DFT results

| Compound | System | Method | Remark | Formation energy ΔE_f with respect to 0.25 TiO2 + 0.75 SnO2, both in the rutile structure [meV per formula unit] |
|---|---|---|---|---|
| a (001) superlattice of rutile TiO2 and SnO2 | 1 and 3 cation planes in turn, stress-free | DFT-PBEsol | not checked against measurements | 70.6 |
| Sn-substituted rutile TiO2 (6 Sn_Ti per 8-f.u. cell) | one quasi-random cell, stress-free | HSE06 on r2SCAN+rVV10 geometries | not checked against measurements | 73.9 |